NbO2 in P21/c, No. 14, vacant O site, site multiplicity 4, Wyckoff letter e, coordinates 0.12 0.73 0.4 | r²SCAN with HSE06 band edges | zero-phonon transition energy for hole capture by the q = 0 defect 0.69 eV
LaNiIrSnP in P4/nmm, No. 129, Mössbauer signal from 193Ir nuclei | DFT-r2SCAN | QS(Ir) -2.55 mm/s | V_zz at the Ir nucleus -16.5 ×10²¹ V/m² | asymmetry parameter η of the Ir EFG tensor 0.00
Ga4AsP3 in P-43m, No. 215, As interstitial | DFT-HSE06 (remark: further charges may be stable) | charge-state transition level (+/-) referenced to the VBM 1.15 eV | charge-state transition level (+/-) under the CBM 0.79 eV
Lu2Ru0.5Ti1.5O7 in Fd-3m, No. 227, random mixed crystal | DFT-r2SCAN | heat of mixing 6.6 meV per atom | ΔH_mix/[x(1 − x)] 0.194 eV per shared site | spin magnetisation per atom 0.00 μB per atom | relative volume deviation from Vegard's law 0.1 %
C7H6AuCl3N2 in Cc, No. 9, Mössbauer signal from 197Au nuclei | r²SCAN+rVV10 | QS(Au) 0.83 mm/s | V_zz at the Au nucleus 7.60 ×10²¹ V/m² | asymmetry parameter η of the Au EFG tensor 0.46
V3PdAu in I4mm, No. 107 | DFT-r2SCAN | Au quadrupolar coupling constant C_Q (absolute value) 162 MHz | maximum gold nuclear quadrupole resonance (NQR) frequency 81.2 MHz
Ti2Ni in I4/mcm, No. 140 | DFT-r2SCAN (remark: The state that began with all its spins parallel has lost its moments, and lies 22 meV per spin above this order in r2SCAN, which is far less than parallel spins do in the model. So its spins don't follow the model, and none of these values can be relied on) | antiferromagnetic transition temperature 419 K | Weiss temperature θ_W -20 K | maximum magnon velocity v_max 68 km s⁻¹
MnVSe3 in P21/m, No. 11 | DFT-r2SCAN | d(log moment)/d(log volume) 0.31 | bulk modulus 55.6 GPa
Co2RuIr2 in C2/m, No. 12 | r²SCAN + spin-orbit coupling | orbital magnetic moment of iridium with spins along the b axis -0.012 Bohr magnetons | cobalt orbital moment m_orb for the [0.19 0 1] spin direction 0.061 Bohr magnetons | iridium orbital moment m_orb for the [0.19 0 1] spin direction -0.007 Bohr magnetons
AuAsP2O8 in C2/m, No. 12, Mössbauer signal from 197Au nuclei | DFT-r2SCAN | QS(Au) -2.93 mm/s | V_zz at the Au nucleus -27.6 ×10²¹ V/m² | asymmetry parameter η of the Au EFG tensor 0.10
MgZr2Co2 in Immm | DFT-r2SCAN | Weiss temperature θ_W 147 K
Ca2HfZrO6 in P21/c, No. 14 | DFT-r2SCAN | electron polaron effective mass 1.9 m_e
BaMnS2 in P4/nmm, No. 129 | r²SCAN + spin-orbit coupling | magnetocrystalline anisotropy coefficient 0.12 MJ/m³ | E_MCA 0.072 meV per magnetic atom
TlMnSbI6 in P312, No. 149 | r²SCAN + spin-orbit coupling | manganese orbital moment m_orb for S ∥ c 0.028 Bohr magnetons | orbital moment μ_L of Mn with magnetisation parallel to [1 −1 0] 0.029 Bohr magnetons
Li3TlTiS4 in P-43m, No. 215, Mg substituting for Li | r²SCAN+rVV10 with HSE06 band edges (remark: further charges may be stable) | charge-state transition level (0/-) referenced to the VBM 3.27 eV | charge-state transition level (0/-) under the CBM 0.33 eV
C15H22AlNO in P-1, No. 2 | r²SCAN+rVV10 | mean net atomic charge of H from Bader analysis 0.01 e | mean net atomic charge of C from Bader analysis -0.01 e
CuCd2GaSe4 in I-42m, No. 121, positive charge carriers (holes) | HSE06 + spin-orbit coupling | S (300 K, doping 1e+18 cm⁻³) 527 μV/K | S (300 K, doping 1e+19 cm⁻³) 331 μV/K | S (300 K, doping 1e+20 cm⁻³) 153 μV/K | S (300 K, doping 1e+21 cm⁻³) 56 μV/K
a-Ti0.8Al0.2O1.9–GaAs interface | r²SCAN with hybrid band edges (remark: a learned potential made the glass; this method failed its lab check) | CBO (insulator relative to the semiconductor) 0.933 eV
Pt2B in Fddd, No. 70 | DFT-r2SCAN | smallest principal value of unscreened ħω_p 5.48 eV | lowest plasmon energy 21.34 eV
Cd4TeSe3 in P-43m, No. 215, vacant Cd site, at the allowed chemical potentials that minimize its formation energy | r²SCAN+rVV10 with HSE06 band edges (remark: further charges may be stable) | formation energy in the +4 charge state with the Fermi level at the valence band maximum 2.37 eV | formation energy in the +3 charge state with the Fermi level at the valence band maximum 1.84 eV | formation energy in the +2 charge state with the Fermi level at the valence band maximum 1.64 eV | formation energy in the 0 charge state with the Fermi level at the valence band maximum 2.22 eV | formation energy in the -1 charge state with the Fermi level at the valence band maximum 2.63 eV | formation energy in the -2 charge state with the Fermi level at the valence band maximum 3.35 eV
PdAuSe4 in C2/m, 197Au Mössbauer spectrum | DFT-r2SCAN | QS(Au) -1.95 mm/s | V_zz at the Au nucleus -18.3 ×10²¹ V/m² | asymmetry parameter η of the Au EFG tensor 0.05
Y3ReC3 in Cmcm, No. 63 | DFT-r2SCAN | total magnetic moment per atom 0.0 μB per atom
MgZrPt4Zn2 in P4/mmm, No. 123 | DFT-r2SCAN | V_zz at the Pt nucleus -15.4 ×10²¹ V/m² | asymmetry parameter η of the Pt EFG tensor 0.59
Al4GeS7 in Pmn21, No. 31 | DFT-r2SCAN | root-mean-square displacement of sulfur atoms along a at 298 K 0.125 Å | root-mean-square displacement of sulfur atoms along b at 298 K 0.135 Å | rms displacement of S along c at 298 K 0.163 Å
MgTi4SnC2 in P-6m2 | DFT-r2SCAN | elastic constant C44 57.9 GPa
Zr3Cu4Si2/H-terminated diamond(001) metal-semiconductor junction | DFT-r2SCAN | energy per unit interface area 1.87 J/m^2
Mn2VCl6 in C2/m, No. 12 | r²SCAN + spin-orbit coupling | orbital magnetic moment of manganese with spins along the b axis 0.005 Bohr magnetons | manganese orbital moment m_orb for the [−0.64 0 1] spin direction 0.005 Bohr magnetons | vanadium orbital moment m_orb for the [−0.64 0 1] spin direction -0.023 Bohr magnetons
RbZn(HSeO3)2Br in P2/c, No. 13, temp. 300 K | DFT-r2SCAN | 100 × τ_4ph⁻¹/τ_total⁻¹ for heat-carrying modes 8 | percentage contribution of tunneling to thermal conductivity 19
rhombohedral BaTiO3(11-20)/monoclinic AlGa3N4(010) [wurtzite (11-20)] heterointerface | r²SCAN+rVV10 with HSE06 band edges | ΔE_v (film relative to the substrate) -1.54 eV | ΔE_c (film relative to the substrate) -1.61 eV
Sc3Pd2Au2 in C2/m | DFT-r2SCAN | Au quadrupolar coupling constant C_Q (absolute value) 128 MHz | maximum gold nuclear quadrupole resonance (NQR) frequency 69.0 MHz
Mg3HgO4 in Cmmm, No. 65, Mg interstitial | r²SCAN with HSE06 band edges | N_unpaired (q = +2) 0.00 | N_unpaired (q = +1) 1 | N_unpaired (q = 0) 0.00
FeRuTe4 in P2/m | HSE06 + spin-orbit coupling | ratio of electrical conductivity to relaxation time along the highest-conductivity axis at 600 K without doping 0.0011 ×10¹⁸ per Ω m s | ratio of electrical conductivity to relaxation time along the highest-conductivity axis at 900 K without doping 0.044 ×10¹⁸ per Ω m s | undoped σ/τ along the second-best conducting axis at 600 K 0.00070 ×10¹⁸ per Ω m s | undoped σ/τ along the second-best conducting axis at 900 K 0.031 ×10¹⁸ per Ω m s | smallest eigenvalue of the σ/τ tensor at zero doping and 600 K 0.00054 ×10¹⁸ per Ω m s | smallest eigenvalue of the σ/τ tensor at zero doping and 900 K 0.023 ×10¹⁸ per Ω m s